Calculations on Cd4SnGeO8 (space group C2/m, no. 12) (biaxial ε∥ = +1%, (010) plane) with MACE-MPA-0 (machine-learned potential) yield a minimum optical phonon frequency ω_min at the Γ point (imaginary modes negative) of 64.02 cm^-1.
Calculations on LaAuAlSi2 (space group I4mm) with PBEsol (remark: without LO-TO splitting) yield a maximum zone-center phonon frequency (no LO-TO splitting) of 358 cm^-1.
Calculations on AgZn2InSe4 (space group I-42m, no. 121) (biaxial ε∥ = -4.5%, (001) plane) with HSE06 yield a minimum optical phonon frequency ω_min at the Γ point (imaginary modes negative) of 44.41 cm^-1.
Calculations on C54 TiGe2 (space group Fddd, no. 70) with r2SCAN (remark: without LO-TO splitting) yield a maximum zone-center phonon frequency (no LO-TO splitting) of 308 cm^-1.
Calculations on NbAu (space group P4/mmm, no. 123) with PET-OMat-S (machine-learned potential) yield an average volume per atom of 17.8 Å^3/atom.
Calculations on RhNiCuIn (space group F-43m, no. 216) with PET-OMat-S (machine-learned potential) yield an average volume per atom of 14.3 Å^3/atom.
Calculations on 2H-ScCuO2 (strained +3.38% in shear between [0001] and [11-20]) with PBEsol yield a minimum optical phonon frequency ω_min at the Γ point (imaginary modes negative) of 47.28 cm^-1.
Calculations on CsTlIn2I4 (space group P2/m, no. 10) with LDA (remark: doubtful) yield a CBM effective mass of 0.34 m_0.
Calculations on Cd2HgBeS4 (space group Pmm2, no. 25) with PBEsol yield a Debye temperature from elastic wave velocities of 246.3 K.
With PBEsol, we obtain for MgHg3S4 (space group P3m1) a minimum optical phonon frequency ω_min at the Γ point (imaginary modes negative) of 22.72 cm^-1.
With BEEF-vdW, we obtain for Zr2SSe2Te (space group Pm) (+1.6% uniaxial strain along [001]) an average volume per atom of 28.8 Å^3/atom.
Calculations on RuCoNi2Si8 (space group P4/mmm, no. 123) with r2SCAN+SOC yield an average volume per atom of 13.3 Å^3/atom.
Calculations on GaAl2BN4 (space group I-4, no. 82) ((001)-plane biaxial strain: -3%, cell clamped out of plane) with HSE06 yield a theoretical smallest valence-to-conduction band gap at the same k-point of 4.460 eV.
Calculations on ScTaO4 (space group Pnc2, no. 30) with rev-vdW-DF2 yield a theoretical energy gap of 3.66 eV.
With LDA, we obtain for L21 YAu2In (remark: without LO-TO splitting) a maximum zone-center phonon frequency (no LO-TO splitting) of 158 cm^-1.
With r2SCAN+rVV10, we obtain for In5Al2GaN8 (space group Cm, no. 8) a theoretical energy gap of 0.65 eV.
Calculations on SrIrO3 (space group Imma, no. 74) with r2SCAN+D3(BJ)-ATM yield an electronic density of states near the Fermi level (within about 0.2 eV) of 0.729 states/eV per atom.
With r2SCAN+rVV10, we obtain for MoHgInF6 (space group P312, no. 149) (remark: doubtful: it relaxed to a cell whose proportions differ from the given one's by over 8%) an average volume per atom of 19.5 Å^3/atom.
Calculations on Sb3AlAs4 (space group P3m1, no. 156) (lattice fixed to that of In3AlAs4) with HSE06 (remark: without LO-TO splitting) yield a maximum zone-center phonon frequency (no LO-TO splitting) of 359 cm^-1.
With PBEsol, we obtain for Zr2Se (space group P-3m1, no. 164) (lattice fixed to that of Zr2S) a minimum optical phonon frequency ω_min at the Γ point (imaginary modes negative) of 150.9 cm^-1.
With PBEsol, we obtain for Ni2SnSb (space group R-3m, no. 166) (lattice fixed to that of Au2SnSb) a minimum optical phonon frequency ω_min at the Γ point (imaginary modes negative) of -75.57 cm^-1.
Calculations on LiBa2NbO6 (space group Fm-3m, no. 225) with HSE06 yield a theoretical energy gap of 0.00 eV.
With rev-vdW-DF2, we obtain for La2AgSn (space group Fm-3m, no. 225) an enthalpy of formation of -0.55 eV atom⁻¹.
Calculations on NiPtSn2 (space group P-3m1, no. 164) (lattice fixed to that of NiPtBi2) with HSEsol yield a theoretical energy gap of 0.00 eV.